First-principles data

According to ωB97M-V//ωB97X-D3(BJ), the gas-phase dissociation TiCl3(O2CH)⁺ (rearranged) → TiCl3 + O2CH⁺ (rearranged) (remark: not checked against measurements) has an energy change on dissociation at 0 K of 0.65 eV.
At the ωB97M-V//ωB97X-D3(BJ) level, ZnCl(OCH2CF3)⁺(g) → Zn(OCH2CF3)⁺(g, rearranged) + Cl(g) (remark: not checked against measurements) shows an energy change on dissociation at 0 K of 2.51 eV.
At the ωB97M-V//ωB97X-D3(BJ) level, the formation of F⁺ and SnH3 by cleavage of the rearranged molecular ion SnH3F⁺ in the gas phase (remark: not checked against measurements) shows an energy change on dissociation at 0 K of 13.35 eV.
According to ωB97M-V//ωB97X-D3(BJ), the gas-phase dissociation Zn(dmae)⁻ (rearranged) → Zn + dmae⁻ (dmae: 2-dimethylaminoethoxo) (remark: not checked against measurements) has an energy change on dissociation at 0 K of 1.14 eV.
At the ωB97M-V//ωB97X-D3(BJ) level, CF3CHO⁺ → CF3⁺ + HCO (gas phase) (parent molecule: trifluoroacetaldehyde) (remark: not checked against measurements) shows an energy change on dissociation at 0 K of 1.45 eV.
According to ωB97M-V//ωB97X-D3(BJ), the gas-phase dissociation Se(SiMe3)F⁺ → SeF⁺ + SiMe3 (remark: not checked against measurements) has an energy change on dissociation at 0 K of 4.73 eV.
At the ωB97M-V//ωB97X-D3(BJ) level, the gas-phase dissociation InH2⁺ → InH + H⁺ (remark: not checked against measurements) shows an energy change on dissociation at 0 K of 8.25 eV.
According to ωB97M-V//ωB97X-D3(BJ), anion dissociation (LaHCl2⁻ → LaCl2 + H⁻, gas phase) (remark: not checked against measurements) has an energy change on dissociation at 0 K of 3.39 eV.
According to ωB97M-V//ωB97X-D3(BJ), the gas-phase dissociation CF3CH2OH⁺ → CF3CHOH⁺ + H (parent molecule: 2,2,2-trifluoroethanol) (remark: not checked against measurements) has an energy change on dissociation at 0 K of 1.25 eV.
According to ωB97M-V//ωB97X-D3(BJ), anion dissociation (HfCl2(NH2)⁻ → HfCl(NH2) + Cl⁻, gas phase) (remark: not checked against measurements; the spin-orbit correction may lower a closed shell slightly too much) has an energy change on dissociation at 0 K of 2.49 eV.
According to ωB97M-V//ωB97X-D3(BJ), Pd(O2CH)2⁺ → Pd(O2CH)⁺ + O2CH (gas phase) (remark: not checked against measurements) has an energy change on dissociation at 0 K of 2.24 eV.
According to ωB97M-V//ωB97X-D3(BJ), the gas-phase dissociation AlCpH2⁺ → AlCpH + H⁺ (remark: not checked against measurements) has an energy change on dissociation at 0 K of 8.61 eV.
At the ωB97M-V//ωB97X-D3(BJ) level, the gas-phase dissociation In(EtCp)Me⁺ → In(EtCp) + CH3⁺ (remark: not checked against measurements) shows an energy change on dissociation at 0 K of 4.36 eV.
According to ωB97M-V//ωB97X-D3(BJ), SiF2(NH2)⁺ → NH2⁺ + SiF2 (gas phase) (remark: not checked against measurements) has an energy change on dissociation at 0 K of 6.05 eV.
At the ωB97M-V//ωB97X-D3(BJ) level, removal of one neutral PF3 fragment from the free Rh(PF3)4⁻ ion to leave Rh(PF3)3⁻ (remark: not checked against measurements) shows an energy change on dissociation at 0 K of 1.95 eV.
According to ωB97M-V//ωB97X-D3(BJ), anion dissociation (GeFI2⁻ → GeFI + I⁻, gas phase) (remark: not checked against measurements) has an energy change on dissociation at 0 K of 1.62 eV.
According to ωB97M-V//ωB97X-D3(BJ), anion dissociation (GeF(OH)2⁻ → Ge(OH)2 + F⁻, gas phase) (remark: not checked against measurements) has an energy change on dissociation at 0 K of 2.64 eV.
According to ωB97M-V//ωB97X-D3(BJ), the gas-phase dissociation ZnMe(NEtMe)⁺ → Zn(NEtMe)⁺ + CH3 (remark: not checked against measurements) has an energy change on dissociation at 0 K of 3.22 eV.
At the ωB97M-V//ωB97X-D3(BJ) level, the reaction CuCl(N2)⁺(g) → Cu(N2)⁺(g) + Cl(g) (remark: not checked against measurements) shows an energy change on dissociation at 0 K of 1.60 eV.
At the ωB97M-V//ωB97X-D3(BJ) level, the gas-phase dissociation Bi(NMe2)2⁻ → Bi(NMe2)⁻ + NMe2 (remark: not checked against measurements) shows an energy change on dissociation at 0 K of 1.66 eV.
At the ωB97M-V//ωB97X-D3(BJ) level, SiCl(NH2)2⁺ → NH2⁺ + SiCl(NH2) (gas phase) (remark: not checked against measurements) shows an energy change on dissociation at 0 K of 7.42 eV.
According to ωB97M-V//ωB97X-D3(BJ), the gas-phase dissociation Sn(dmamp)⁺ → Sn⁺ + dmamp (dmamp: 1-dimethylamino-2-methyl-2-propoxo) (remark: not checked against measurements) has an energy change on dissociation at 0 K of 5.44 eV.
According to ωB97M-V//ωB97X-D3(BJ), the gas-phase dissociation InMe3(OMe2)⁻ (in loosely held pieces) → InMe2(OMe2)⁻ (as loosely held pieces) + CH3 (remark: not checked against measurements; the ion is at best metastable; a dipole-bound anion wouldn't show in this basis) has an energy change on dissociation at 0 K of 1.71 eV.
According to ωB97M-V//ωB97X-D3(BJ), the gas-phase dissociation n-C3F7I⁻ → C2F5⁻ + CF2I (parent molecule: heptafluoro-1-iodopropane) (remark: not checked against measurements) has an energy change on dissociation at 0 K of 3.25 eV.
At the ωB97M-V//ωB97X-D3(BJ) level, the gas-phase dissociation BCl2(dmae)⁺ → BCl2 + dmae⁺ (rearranged) (dmae: 2-dimethylaminoethoxo) (remark: not checked against measurements) shows an energy change on dissociation at 0 K of 2.06 eV.
According to ωB97M-V//ωB97X-D3(BJ), the gas-phase dissociation SnH(NMe2)2⁻ → Sn(NMe2)2⁻ + H (remark: not checked against measurements) has an energy change on dissociation at 0 K of 2.78 eV.
According to ωB97M-V//ωB97X-D3(BJ), the gas-phase dissociation (CF3)2C=CH2⁺ → CF3CCH2⁺ + CF3 (parent molecule: hexafluoroisobutene) (remark: not checked against measurements) has an energy change on dissociation at 0 K of 2.40 eV.
At the ωB97M-V//ωB97X-D3(BJ) level, the gas-phase dissociation LaCl2(OMe)⁺ → LaCl2⁺ + OCH3 (remark: not checked against measurements) shows an energy change on dissociation at 0 K of 1.50 eV.
At the ωB97M-V//ωB97X-D3(BJ) level, PbBr⁺ → Br⁺ + Pb (gas phase) (remark: not checked against measurements; an atom's spin-orbit lowering may be too small) shows an energy change on dissociation at 0 K of 7.13 eV.
At the ωB97M-V//ωB97X-D3(BJ) level, the gas-phase dissociation YO(OH)⁺ → Y(OH)⁺ + O (remark: not checked against measurements) shows an energy change on dissociation at 0 K of 4.21 eV.
At the ωB97M-V//ωB97X-D3(BJ) level, anion dissociation (MnOCl2⁻ → MnCl2 + O⁻, gas phase) (remark: not checked against measurements; spin-contaminated) shows an energy change on dissociation at 0 K of 4.32 eV.
According to ωB97M-V//ωB97X-D3(BJ), the gas-phase dissociation nPrSH⁺ → CH3CH2CHSH⁺ + H (parent molecule: 1-propanethiol) (remark: not checked against measurements) has an energy change on dissociation at 0 K of 1.58 eV.